[HSE06 + spin-orbit coupling] triclinic C6H12O14P2Zn (space group No. 2), p-type transport (remark: The holes are so heavy that they may hop rather than move in bands, which the calculation assumes): Seebeck coefficient at 900 K (doping 1e+18 per cm³) = 796 μV/K, Seebeck coefficient at 900 K (doping 1e+19 per cm³) = 598 μV/K, Seebeck coefficient at 900 K (doping 1e+20 per cm³) = 399 μV/K, Seebeck coefficient at 900 K (doping 1e+21 per cm³) = 197 μV/K
[r2SCAN and HSE06] FeMo2S4 (space group C2/c): highest polar longitudinal frequency = 447 cm-1
[HSE06 + spin-orbit coupling] Bi2AsS2 (space group C2/m): undoped conductivity over relaxation time (third, 300 K) = 0.069 ×10¹⁸ per Ω m s, undoped conductivity over relaxation time (third, 600 K) = 0.41 ×10¹⁸ per Ω m s, undoped conductivity over relaxation time (third, 900 K) = 0.82 ×10¹⁸ per Ω m s
[HSE06 hybrid DFT] TbCu4In (space group F-43m), holes: Seebeck coefficient at 300 K (doping 1e+18 per cm³) = 11 μV/K, Seebeck coefficient at 300 K (doping 1e+19 per cm³) = 19 μV/K, Seebeck coefficient at 300 K (doping 1e+20 per cm³) = 73 μV/K, Seebeck coefficient at 300 K (doping 1e+21 per cm³) = 80 μV/K
[r2SCAN meta-GGA] monoclinic dysprosium orthoniobate: volume = 12.3 Å³ per atom
[r2SCAN meta-GGA] tetragonal GdYV2O8 (space group No. 119), at 300 K: frequency below which heat is carried in 100 nm grains (50%) = 78 cm-1, frequency below which heat is carried in 100 nm grains (90%) = 277 cm-1
[r2SCAN + spin-orbit coupling] BaSrCaSeO6 (space group F-43m), electrons: highest power factor over relaxation time (with a coefficient of at least 100 microvolt per K, 300 K) = 2.9 ×10¹⁰ W/(m K² s), highest power factor over relaxation time (with a coefficient of at least 100 microvolt per K, 600 K) = 19 ×10¹⁰ W/(m K² s)
[r2SCAN meta-GGA] cubic NbRhGe (space group No. 216) (remark: without LO-TO splitting): highest zone-center phonon = 243 cm⁻¹
[HSE06 + spin-orbit coupling] tetragonal ordered Cd0.5Zn0.5SnAs2 (space group No. 82), p-type transport: highest power factor over relaxation time (300 K) = 7.9 ×10¹⁰ W/(m K² s), highest power factor over relaxation time (600 K) = 28 ×10¹⁰ W/(m K² s), highest power factor over relaxation time (900 K) = 54 ×10¹⁰ W/(m K² s)
[r2SCAN meta-GGA] trigonal SrPtTeO6 (space group No. 149), at 600 K: lattice thermal conductivity (a) = 6.0 W/(m K), lattice thermal conductivity (b) = 6.0 W/(m K), lattice thermal conductivity (c) = 2.2 W/(m K)
[r2SCAN+U] orthorhombic CoPt3O6 (space group No. 65): rms displacement at 298 K (O, a) = 0.065 Å, rms displacement at 298 K (O, b) = 0.066 Å, rms displacement at 298 K (O, c) = 0.067 Å
[HSE06 + spin-orbit coupling] CuPt-ordered InAs0.5P0.5, p-type transport: highest power factor over relaxation time (with a coefficient of at least 100 microvolt per K, 300 K) = 5.6 ×10¹⁰ W/(m K² s), highest power factor over relaxation time (with a coefficient of at least 100 microvolt per K, 600 K) = 26 ×10¹⁰ W/(m K² s)
[r2SCAN meta-GGA] orthorhombic Th2O(PO4)2 (dithorium oxide phosphate) (space group No. 64) (remark: without LO-TO splitting): highest zone-center phonon = 1224 cm⁻¹
[r2SCAN + spin-orbit coupling] monoclinic Mg2CdTe3 (space group No. 9), p-type transport: highest power factor over relaxation time (300 K) = 7.6 ×10¹⁰ W/(m K² s), highest power factor over relaxation time (600 K) = 21 ×10¹⁰ W/(m K² s), highest power factor over relaxation time (900 K) = 33 ×10¹⁰ W/(m K² s)
[r2SCAN+U] K2NiF4-type dirubidium manganese tetrafluoride: mean on site force constant (Rb) = 41 N/m, mean on site force constant (Mn) = 175 N/m, mean on site force constant (F) = 66 N/m
[r2SCAN meta-GGA] LaMg2 (space group P63/mmc): phonon-limited resistivity at 300 K = 150.0 μΩ cm